First-principles data

Task: estimate the hybrid DFT (HSE06) result for Cs2Rb2BaSrTh2O8 (space group #28).
Answer: calculated bandgap 4.72 eV

Task: estimate the hybrid DFT (HSE06) result for RhSnF7 (space group C2221).
Answer: calculated bandgap 3.46 eV